Sr4Bi2O in P21/m, free holes; HSE06+SOC; absolute Seebeck coefficient S(T = 600 K) at doping level N = 1e+18 cm⁻³ -32 μV/K; absolute Seebeck coefficient S(T = 600 K) at doping level N = 1e+19 cm⁻³ 243 μV/K; absolute Seebeck coefficient S(T = 600 K) at doping level N = 1e+20 cm⁻³ 145 μV/K; absolute Seebeck coefficient S(T = 600 K) at doping level N = 1e+21 cm⁻³ 47 μV/K
strontium trisulfide (SrS3) in Aea2, free holes; r²SCAN+SOC; absolute Seebeck coefficient S(T = 600 K) at doping level N = 1e+18 cm⁻³ 547 μV/K; absolute Seebeck coefficient S(T = 600 K) at doping level N = 1e+19 cm⁻³ 350 μV/K; absolute Seebeck coefficient S(T = 600 K) at doping level N = 1e+20 cm⁻³ 167 μV/K; absolute Seebeck coefficient S(T = 600 K) at doping level N = 1e+21 cm⁻³ 51 μV/K
LuY7O12 in I212121, electrons in the conduction band; r²SCAN+SOC; absolute Seebeck coefficient S(T = 600 K) at doping level N = 1e+18 cm⁻³ -506 μV/K; absolute Seebeck coefficient S(T = 600 K) at doping level N = 1e+19 cm⁻³ -310 μV/K; absolute Seebeck coefficient S(T = 600 K) at doping level N = 1e+20 cm⁻³ -135 μV/K; absolute Seebeck coefficient S(T = 600 K) at doping level N = 1e+21 cm⁻³ -28 μV/K
Ba4P2O in Cmce, free holes; r²SCAN+SOC (remark: The undoped crystal's own electrons and holes change the coefficient by 10 μV/K or more up to 10¹⁸ per cm³ at 900 K, and the second set's often at heavier doping and lower temperature too. Those values hang on the gap, and on giving electrons and holes the same relaxation time. r2SCAN usually makes a gap too narrow. HSE06 gives these bands a gap of 1.58 eV); absolute Seebeck coefficient S(T = 600 K) at doping level N = 1e+18 cm⁻³ 705 μV/K; absolute Seebeck coefficient S(T = 600 K) at doping level N = 1e+19 cm⁻³ 507 μV/K; absolute Seebeck coefficient S(T = 600 K) at doping level N = 1e+20 cm⁻³ 311 μV/K; absolute Seebeck coefficient S(T = 600 K) at doping level N = 1e+21 cm⁻³ 131 μV/K
Mg2Ti3O8 in P63mc, free holes; r²SCAN+SOC (remark: The holes are so heavy that they may hop rather than move in bands, which the calculation assumes); absolute Seebeck coefficient S(T = 600 K) at doping level N = 1e+18 cm⁻³ 876 μV/K; absolute Seebeck coefficient S(T = 600 K) at doping level N = 1e+19 cm⁻³ 678 μV/K; absolute Seebeck coefficient S(T = 600 K) at doping level N = 1e+20 cm⁻³ 480 μV/K; absolute Seebeck coefficient S(T = 600 K) at doping level N = 1e+21 cm⁻³ 281 μV/K
RbCa2Nb3O10 in P4/mmm, holes; r²SCAN+SOC; absolute Seebeck coefficient S(T = 600 K) at doping level N = 1e+18 cm⁻³ 790 μV/K; absolute Seebeck coefficient S(T = 600 K) at doping level N = 1e+19 cm⁻³ 592 μV/K; absolute Seebeck coefficient S(T = 600 K) at doping level N = 1e+20 cm⁻³ 393 μV/K; absolute Seebeck coefficient S(T = 600 K) at doping level N = 1e+21 cm⁻³ 190 μV/K
CaAu2F8 in I422, free holes; HSE06+SOC; absolute Seebeck coefficient S(T = 600 K) at doping level N = 1e+18 cm⁻³ 845 μV/K; absolute Seebeck coefficient S(T = 600 K) at doping level N = 1e+19 cm⁻³ 646 μV/K; absolute Seebeck coefficient S(T = 600 K) at doping level N = 1e+20 cm⁻³ 448 μV/K; absolute Seebeck coefficient S(T = 600 K) at doping level N = 1e+21 cm⁻³ 253 μV/K
Ga2Se2S in Cc, electrons in the conduction band; HSE06+SOC; absolute Seebeck coefficient S(T = 600 K) at doping level N = 1e+18 cm⁻³ -391 μV/K; absolute Seebeck coefficient S(T = 600 K) at doping level N = 1e+19 cm⁻³ -203 μV/K; absolute Seebeck coefficient S(T = 600 K) at doping level N = 1e+20 cm⁻³ -70 μV/K
ordered Mg0.8Zn0.2Se in R3m, free holes; HSE06+SOC; absolute Seebeck coefficient S(T = 600 K) at doping level N = 1e+18 cm⁻³ 571 μV/K; absolute Seebeck coefficient S(T = 600 K) at doping level N = 1e+19 cm⁻³ 375 μV/K; absolute Seebeck coefficient S(T = 600 K) at doping level N = 1e+20 cm⁻³ 197 μV/K; absolute Seebeck coefficient S(T = 600 K) at doping level N = 1e+21 cm⁻³ 87 μV/K
Na2ZnGe in Cmcm, free holes; HSE06+SOC; absolute Seebeck coefficient S(T = 600 K) at doping level N = 1e+18 cm⁻³ -34 μV/K; absolute Seebeck coefficient S(T = 600 K) at doping level N = 1e+19 cm⁻³ -22 μV/K; absolute Seebeck coefficient S(T = 600 K) at doping level N = 1e+20 cm⁻³ 62 μV/K; absolute Seebeck coefficient S(T = 600 K) at doping level N = 1e+21 cm⁻³ 51 μV/K
Ti2NiRuSb2 in I-42d, electrons in the conduction band; r²SCAN+SOC (remark: The undoped crystal's own electrons and holes change the coefficient by 10 μV/K or more up to 10¹⁹ per cm³ at 600 K and up to 10²⁰ at 900 K, and the second set's often at heavier doping and lower temperature too. Those values hang on the gap, and on giving electrons and holes the same relaxation time. HSE06 gives these bands a gap of 0.75 eV); absolute Seebeck coefficient S(T = 600 K) at doping level N = 1e+18 cm⁻³ -192 μV/K; absolute Seebeck coefficient S(T = 600 K) at doping level N = 1e+19 cm⁻³ -435 μV/K; absolute Seebeck coefficient S(T = 600 K) at doping level N = 1e+20 cm⁻³ -264 μV/K; absolute Seebeck coefficient S(T = 600 K) at doping level N = 1e+21 cm⁻³ -101 μV/K
Ba2Bi2O5 in P4/mmm, free holes; HSE06+SOC; absolute Seebeck coefficient S(T = 600 K) at doping level N = 1e+18 cm⁻³ -33 μV/K; absolute Seebeck coefficient S(T = 600 K) at doping level N = 1e+19 cm⁻³ -29 μV/K; absolute Seebeck coefficient S(T = 600 K) at doping level N = 1e+20 cm⁻³ 14 μV/K
BaYAgSe2S in Cmcm, holes; HSE06+SOC; absolute Seebeck coefficient S(T = 600 K) at doping level N = 1e+18 cm⁻³ 570 μV/K; absolute Seebeck coefficient S(T = 600 K) at doping level N = 1e+19 cm⁻³ 375 μV/K; absolute Seebeck coefficient S(T = 600 K) at doping level N = 1e+20 cm⁻³ 199 μV/K; absolute Seebeck coefficient S(T = 600 K) at doping level N = 1e+21 cm⁻³ 80 μV/K
silicon dioxide (SiO2) in C2221, electrons in the conduction band; r²SCAN+SOC; absolute Seebeck coefficient S(T = 600 K) at doping level N = 1e+18 cm⁻³ -507 μV/K; absolute Seebeck coefficient S(T = 600 K) at doping level N = 1e+19 cm⁻³ -311 μV/K; absolute Seebeck coefficient S(T = 600 K) at doping level N = 1e+20 cm⁻³ -134 μV/K
chalcopyrite BeGeAs2, electrons in the conduction band; r²SCAN+SOC (remark: The undoped crystal's own electrons and holes change the coefficient by 10 μV/K or more up to 10¹⁸ per cm³ at 900 K, and the second set's often at heavier doping and lower temperature too. Those values hang on the gap, and on giving electrons and holes the same relaxation time. r2SCAN usually makes a gap too narrow. HSE06 gives these bands a gap of 1.19 eV); absolute Seebeck coefficient S(T = 600 K) at doping level N = 1e+18 cm⁻³ -525 μV/K; absolute Seebeck coefficient S(T = 600 K) at doping level N = 1e+19 cm⁻³ -330 μV/K; absolute Seebeck coefficient S(T = 600 K) at doping level N = 1e+20 cm⁻³ -161 μV/K; absolute Seebeck coefficient S(T = 600 K) at doping level N = 1e+21 cm⁻³ -88 μV/K
ZrP2O6F2 in P-3m1, free holes; r²SCAN+SOC; absolute Seebeck coefficient S(T = 600 K) at doping level N = 1e+18 cm⁻³ 717 μV/K; absolute Seebeck coefficient S(T = 600 K) at doping level N = 1e+19 cm⁻³ 518 μV/K; absolute Seebeck coefficient S(T = 600 K) at doping level N = 1e+20 cm⁻³ 320 μV/K; absolute Seebeck coefficient S(T = 600 K) at doping level N = 1e+21 cm⁻³ 127 μV/K